DFT results

Q: What does r²SCAN + T-matrix and Boltzmann transport give for an yttrium dopant on a carbon site in 3C-carborundum (space group F-43m) (charge state +3, off-center Y, free-carrier scattering neglected, defect concentration 1×10²⁰ cm⁻³) (remark: this method missed its lab check on dopants that give free carriers; the defect's scattering is probably a little low; may not be converged in the phonon mesh)?
A: The LTC at room temperature with the defect modelled solely by changes in interatomic force constants is 194 W/mK.

Task: estimate the PBEsol (partly with r²SCAN force constants) + T-matrix and Boltzmann transport result for a beryllium dopant on an indium site in indium monoarsenide (InAs) (q = -1, without phonon-carrier scattering) (remark: the same calculation in r2SCAN missed its lab check on dopants that give free carriers; the defect's scattering is probably a little low; the host's gap nearly or wholly closes in this functional).
Answer: lattice thermal conductivity (LTC) with 1 × 10^17 defects/cm^3 at room temperature 20.8 W/mK, κ_ph (T = 300 K, n_def = 1 × 10¹⁸ cm⁻³) 20.7 W/mK, lattice thermal conductivity at room temperature for a defect concentration of 1 × 10¹⁹ cm⁻³ 19.6 W/mK, lattice thermal conductivity (LTC) with 1 × 10^20 defects/cm^3 at room temperature 14.5 W/mK and lattice thermal conductivity κ_L (300 K, 1e21 defects/cm³) 6.68 W/mK

Task: estimate the r²SCAN + T-matrix and Boltzmann transport result for a germanium dopant on an aluminum site in alpha-aluminum(III) oxide (defect charge -3, Ge in a relaxed off-site position, scattering by free carriers excluded, 1e20 defects per cm³, mean over crystal directions) (remark: this method missed its lab check on dopants that give free carriers; the defect's scattering is probably a little low; may not be converged in the phonon mesh).
Answer: κ_lat at room temperature with boundary scattering (L = 20 nm) 9.05 W/mK, κ_lat at room temperature with boundary scattering (L = 100 nm) 13.0 W/mK and κ_lat at room temperature with boundary scattering (L = 1000 nm) 18.2 W/mK

Q: What does PBEsol (partly with r²SCAN force constants) + T-matrix and Boltzmann transport give for a niobium dopant on a gallium site in IGZO (ZnInGaO4) (space group R3m) (ordered approximant, 1e20 defects/cc, each with charge +2, excl. free-carrier scattering, directional avg.) (remark: the same calculation in r2SCAN missed its lab check on dopants that give free carriers; the defect's scattering is probably a little low; the real, disordered material conducts heat much less well)?
A: The LTC at room temperature with the defect modelled solely by changes in interatomic force constants is 21.1 W/mK.

Q: What does r²SCAN + T-matrix and Boltzmann transport give for barium at a substitutional site in carbon (C) (space group Fd-3m) (electrically neutral) (remark: this method missed its lab check; rough, as it's largely extrapolated to long waves)?
A: The lattice thermal conductivity κ_L (300 K, 1e21 defects/cm³) is 88.3 W/mK.

Q: What does HSE06 (partly with r²SCAN force constants) + T-matrix and Boltzmann transport give for interstitial arsenic in beta-trisilicon tetranitride (q = +2, 1 unpaired spin, defect density 1e20 cm⁻³, without phonon-carrier scattering) (remark: the same calculation in r2SCAN missed its lab check on dopants that give free carriers; the defect's scattering is probably a little low; leaves out scattering by the defect's spin or reorientation; this method makes the pure crystal's conductivity far too high; rough, as an atom is too loosely held to be harmonic)?
A: The lattice thermal conductivity perpendicular to the c axis at room temperature is 87.4 W/mK and the c-axis lattice thermal conductivity κ_L at room temperature is 187 W/mK.

Task: estimate the HSE06 (partly with r²SCAN force constants) + T-matrix and Boltzmann transport result for a scandium dopant on an aluminum site in aluminium nitride (AlN) (charge state 0, defect concentration 1×10²⁰ cm⁻³, orientational average) (remark: the same calculation in r2SCAN missed its lab check).
Answer: κ_lat at room temperature with boundary scattering (L = 20 nm) 31.5 W/mK, κ_lat at room temperature with boundary scattering (L = 100 nm) 70.5 W/mK and κ_lat at room temperature with boundary scattering (L = 1000 nm) 125 W/mK

Q: What does r²SCAN + T-matrix and Boltzmann transport give for a phosphorus dopant on an antimony site in aluminium antimonide (AlSb) (electrically neutral) (remark: this method missed its lab check)?
A: The lattice thermal conductivity (LTC) with 1 × 10^17 defects/cm^3 at room temperature is 62.6 W/mK, the κ_ph (T = 300 K, n_def = 1 × 10¹⁸ cm⁻³) is 61.2 W/mK, the lattice thermal conductivity at room temperature for a defect concentration of 1 × 10¹⁹ cm⁻³ is 52.1 W/mK, the lattice thermal conductivity (LTC) with 1 × 10^20 defects/cm^3 at room temperature is 30.9 W/mK and the lattice thermal conductivity κ_L (300 K, 1e21 defects/cm³) is 12.3 W/mK.